Compound; Case; Theory; Remark; Energy of the singlet relative to the triplet [kJ/mol]
gaseous Re(CH3)Cl4; -; PBE0-D3(BJ)//ωB97X-D3(BJ); "the singlet is spin-contaminated, so the true gap may be twice this; strong spin-orbit coupling is left out"; 31.0
gaseous Pt(OOH)F5; -; r2SCAN-D4//ωB97X-D3(BJ); "the singlet is spin-contaminated, so the true gap may be twice this; a species has a lower, rearranged form; strong spin-orbit coupling is left out"; 4.7
gaseous Mo(NH2O)(acac)2(OH); acac: acetylacetonate; r2SCAN-D4//ωB97X-D3(BJ); the singlet is spin-contaminated, so the true gap may be twice this; 14.3
gaseous Ru(SiH2Cl)Cl3; -; r2SCAN-D4//ωB97X-D3(BJ); -; 9.7
gaseous MoHCpCl2; -; r2SCAN-D4//ωB97X-D3(BJ); the singlet is spin-contaminated, so the true gap may be twice this; 10.5
gaseous Ni(CH3C(O)O)Cl; -; ωB97M-V//ωB97X-D3(BJ); the singlet is spin-contaminated, so the true gap may be twice this; 42.6
gaseous RhF3; -; PW6B95-D3(BJ)//ωB97X-D3(BJ); -; 39.1